Calculated properties

Calculations on interstitial Ru in wurtzite GaN (space group P63mc) (in its lowest form at each charge) with DD-r²SCAN (remark: the spin is unsure; a doubtful electronic state; not checked against measurements) yield an ε(0/2+) − Ev of 2.85 eV, a pressure derivative of the (+2/0) level position above the valence-band maximum of 24 meV/GPa and a rate of change with pressure of EC − ET for the (+2/0) level of 14 meV/GPa.
Calculations on a Si vacancy near the SiO₂-covered polar faces of 4H-SiC (Si-terminated (0001) 4H-SiC/SiO₂ interface 1, site 3.2 Å from it on the 4H-SiC side, bonded to 4 C) with HSE06 (remark: one site in one model) yield a total spin moment in charge state -3 of 1 μ_B, a shortest C···C separation across the vacancy, charge state -3 of 3.36 Å and a largest local magnetic moment by Hirshfeld analysis, on C, charge state -3 of 0.54 μ_B.
With ωB97M-V//ωB97X-D3(BJ), we obtain for dissociative ionization of gaseous YCl₃(AsH₃) to YCl₃⁺ + AsH₃ + 2e⁻ by electron impact (remark: not checked against measurements) a 0 K thermochemical limit for the reaction of 11.31 eV.
Calculations on an O atom (bonded to 3 In and 1 Ga; 3.29 Å from the defect) at an O vacancy (charge +2; the missing O was bonded to 1 In, 1 Ga and 1 Zn; nearest metals Zn at 2.3 Å, In at 3.3 Å, Ga at 3.3 Å and In at 3.6 Å) in low-density amorphous InGaZnO₄ (4.75 g/cm³) with r2SCAN (remark: such values missed their lab check; a learned potential made the glass) yield a C_Q(¹⁷O) of -4.07 MHz and an EFG tensor asymmetry of 0.28.
Calculations on Ga on the As site (Ga_As) in CuAu-type GaInAs₂ (In and Ga in alternate (001) planes (the real alloy is mostly random), charge 0, atom: In with 3 As at 2.61 to 2.74 Å and 1 Ga at 2.75 Å, 2.7 Å from the defect) with r2SCAN yield a ground-state Bader charge of In of 0.54 e and a Bader charge difference Δq of In (defective minus pristine crystal) of -0.17 e.
Calculations on an isolated pair of neutral Be and Ir atoms (lowest electronic state found, relative to the separate atoms) with scalar-relativistic MP2 (remark: not checked against measurements) yield a V(r = 0.45 Å) of 667.7 eV, a V(r = 0.5 Å) of 486.0 eV and a V(r = 0.6 Å) of 271.8 eV.
Calculations on the gas-phase dissociation Mo(NtBu)Br⁺ → Mo(NtBu)⁺ + Br with ωB97M-V//ωB97X-D3(BJ) (remark: not checked against measurements) yield a ΔE_diss(0 K) of 3.04 eV.
With B2GP-PLYP-D3(BJ)//ωB97X-D3(BJ), we obtain for the gas-phase dissociation SiH2FCl → SiH2F + Cl (remark: not checked against measurements) a BDE at 0 K of 4.82 eV.
With r²SCAN+rVV10, we obtain for the reaction N-Ta(NtBu)(NEt2)2* + NH3 → N-Ta(NtBu)(NH2)(NEt2)* + HNEt2 (co-reactant's ligand exchange; following N-H* + Ta(NtBu)(NEt2)3 → N-Ta(NtBu)(NEt2)2* + HNEt2; the grafted Ta is bonded to one NH of the surface) on β-Si3N4(0001) with 6.0 NH2 and 6.0 NH per nm² (1.50 nm² cell) (remark: this method missed its lab check on barriers) an activation energy from the adsorbed state of 1.04 eV, an ETS relative to separated reactants of 0.46 eV, a barrier for the back reaction of the adsorbed products of 0.38 eV and an effective energy barrier including the desorption step (largest climb from any state to any later state) of 1.04 eV.
With ωB97M-V//ωB97X-D3(BJ), we obtain for the product complex for the gas-phase ligand-exchange reaction Al(CH₃)₂Cl + Al(C₂H₅)₃ → Al(C₂H₅)(CH₃)Cl + Al(C₂H₅)₂(CH₃) (multiplicity: singlet) (remark: not checked against measurements) a H − H(separated reactants) at 298 K of -104.8 kJ/mol.
Calculations on an inhibitor layer of benzotriazole (bound by benzotriazole + OH* → C6H4N3* + H2O) on amorphous HfO2 with 6.7 OH per nm² (1.19 nm² cell) with optB88-vdW//r²SCAN+rVV10 (remark: r2SCAN+rVV10 missed its lab check on layers' densities and losses; one patch of a glass that a learned potential made) yield a coverage-dependent reaction energy per added molecule (0 to 0.8 molecules per nm²) of -0.48 eV, a coverage-dependent reaction energy per added molecule (0.8 to 1.7 molecules per nm²) of -0.38 eV, a coverage-dependent reaction energy per added molecule (1.7 to 2.5 molecules per nm²) of -0.86 eV, a coverage-dependent reaction energy per added molecule (2.5 to 3.3 molecules per nm²) of -0.52 eV, a coverage-dependent reaction energy per added molecule (3.3 to 4.2 molecules per nm²) of -0.27 eV and a coverage-dependent reaction energy per added molecule (4.2 to 5 molecules per nm²) of 0.80 eV.
Calculations on the reaction Al(CH3CH(CH2)CH3)I2* → AlI2* + CH3CH(CH2)CH3* on Al-terminated Al3Ti(110) with rev-vdW-DF2 (remark: this method puts whole depositions too far uphill; an adsorbate has partly split) yield a ΔEr (each adsorbed species calculated separately) of 0.23 eV.
Calculations on the reaction HfCp(OMe)3 → C8H13HfO3* + H* (by C-H scission; HfCp(OMe)3 = (cyclopentadienyl)trimethoxohafnium) at a full inhibitor layer of acetylacetone (enol) (bound by Hacac → C5H7O2* + ½ H2; 2.5 per nm²), less one molecule per cell, on bare Ru(0001) surface (in-plane cell area 1.57 nm²) with rev-vdW-DF2//r²SCAN+rVV10 (remark: not checked against measurements; other bonds change too) yield an E(adsorbed products) − E(separated reactants) of -0.53 eV.
Calculations on the etch step CH2F2(g) → CH2F (on 1 O and 1 Zn) + F (on 1 Zn) (CH2F2 breaking its C-F bond) on clean wurtzite ZnO(101̄0) surface (A_cell = 1.34 nm²) with transition-state theory on r²SCAN+rVV10 (remark: not checked against measurements) yield a log10(r/s⁻¹) for barrier crossing per vacant site from the gas at 1 Torr and 250 °C of -5.9, a log10(r/s⁻¹) for barrier crossing per vacant site from the gas at 1 Torr and 600 °C of -2.5, a log₁₀ of the surface reaction rate constant k (s⁻¹) from the adsorbed state at 25 °C of -11.9, a log₁₀ of the surface reaction rate constant k (s⁻¹) from the adsorbed state at 250 °C of -1.3 and a log₁₀ of the surface reaction rate constant k (s⁻¹) from the adsorbed state at 600 °C of 4.4.
With ωB97M-V//ωB97X-D3(BJ), we obtain for gaseous NiOBr (name: bromooxonickel) (remark: spin-contaminated) an energy change on relaxation and rearrangement of the cation after vertical ionization of -0.81 eV.
With rev-vdW-DF2, we obtain for MoCl5 adsorbed on Si-terminated tetragonal MoSi2(112) precovered with 7.3 H per nm² (1.24 nm² cell) (remark: this method missed its lab check on clean surfaces; the layer rearranges into a higher form than its reference, and a lower one may exist; it may split as it lands; an adsorbed state may be short-lived; it binds differently on the clean surface) an E_ads − E_ads(clean surface), positive if weaker of 1.09 eV.